DFT results

formula  symmetry  method  result
ordered Hf0.5Zr0.5Nb7  Cmmm  r²SCAN  average Bader charge of Hf 0.66 e; average Bader charge of Zr 0.82 e; average Bader charge of Nb -0.11 e
monoclinic lithium boron nitride  -  r²SCAN  average Bader charge of Li 0.88 e; average Bader charge of B 2.09 e; average Bader charge of N -2.36 e
VMnFeRu  F-43m  r²SCAN  average Bader charge of V 1.02 e; average Bader charge of Mn 0.46 e; average Bader charge of Fe -0.28 e; average Bader charge of Ru -1.20 e
Ti2FeCu  Fm-3m  r²SCAN  average Bader charge of Ti 1.24 e; average Bader charge of Fe -1.32 e; average Bader charge of Cu -1.16 e
CrTiVTe4  Cm  r²SCAN  average Bader charge of Cr 0.99 e; average Bader charge of Ti 1.42 e; average Bader charge of V 1.09 e; average Bader charge of Te -0.88 e
Ca2GaSi3  Fmmm  r²SCAN  average Bader charge of Ca 1.35 e; average Bader charge of Ga -0.51 e; average Bader charge of Si -0.73 e
PdIn10S10  Pbam  r2SCAN+rVV10  average Bader charge of Pd -0.95 e; average Bader charge of In 1.06 e; average Bader charge of S -0.97 e
Mo3B  Cmcm  r²SCAN  average Bader charge of Mo 0.36 e; average Bader charge of B -1.09 e
Ba3PdP  P2_1/c  r2SCAN+rVV10  average Bader charge of Ba 1.12 e; average Bader charge of Pd -1.46 e; average Bader charge of P -1.90 e
Ag2Mg3(AsO4)3  C2/c  r²SCAN  average Bader charge of Ag 0.82 e; average Bader charge of Mg 1.78 e; average Bader charge of As 2.85 e; average Bader charge of O -1.29 e
Mg2MnN2  C2/m  r²SCAN  average Bader charge of Mg 1.69 e; average Bader charge of Mn 0.76 e; average Bader charge of N -2.07 e
Rb3La2YSe6  C2/m  r2SCAN+rVV10  average Bader charge of Rb 0.79 e; average Bader charge of La 1.86 e; average Bader charge of Y 1.98 e; average Bader charge of Se -1.34 e
Pb2Y2O7  Fd-3m  r²SCAN  average Bader charge of Pb 2.14 e; average Bader charge of Y 2.29 e; average Bader charge of O -1.27 e
Li2CeSnBr8  P-1  r2SCAN+rVV10  average Bader charge of Li 0.90 e; average Bader charge of Ce 2.04 e; average Bader charge of Sn 1.25 e; average Bader charge of Br -0.64 e
MoCr2  Fd-3m  r²SCAN  average Bader charge of Mo 0.11 e; average Bader charge of Cr -0.06 e
ThCoSn  P-62m  r²SCAN  average Bader charge of Th 1.45 e; average Bader charge of Co -0.95 e; average Bader charge of Sn -0.51 e